Simulation summary

## an O vacancy near the interface of HfO2/SiO2 on Si(001) (model 2), 0.3 Å into the amorphous HfO2 from interface 3, the second interface of SiO2 with HfO2, at a site bonded to 3 Hf
r2SCAN results
remark: one site in one model; shallow levels aren't counted; the defect moves or rebonds away from this site; a lower structure may be missing
stable charge across the gap of Si: 2 e

## C on Si's site near the interface of SiO2 on Si(001) (model 3), 1.4 Å deep in the a-SiO2 layer measured from interface 2, bonded to 4 O
TASK results
remark: one site in one model; shallow levels aren't counted
stable charge across the gap of Si: 0.00 e

## Si dangling bond backed by Si_2O, with added NH2, in the interface region of Al2O3 on a Si(001) substrate, 0.6 Å from the bottom Al2O3/Si(001) interface (interface 2), on the Si side
HISS results
remark: one site in one model; shallow levels aren't counted; a lower structure may be missing; the passivant also bonds to other atoms
stable charge across the gap of Si: 0.00 e

## an O vacancy with added F near the interface of Hf0.5Zr0.5O2/SiO2 on Si(001), 0.1 Å into the amorphous Hf0.5Zr0.5O2 from interface 2, the first interface of SiO2 with Hf0.5Zr0.5O2
HSE06 results
remark: one site in one model; shallow levels aren't counted
stable charge across the gap of Si: 1 e

## Al replacing Si near the interface of Si4O5N2 on Si(001), at a depth of 1.5 Å in amorphous Si4O5N2 from interface 2, with 1 N and 3 O nearest neighbors
HSE06 results
remark: one site in one model; shallow levels aren't counted
stable charge across the gap of Si: -1 e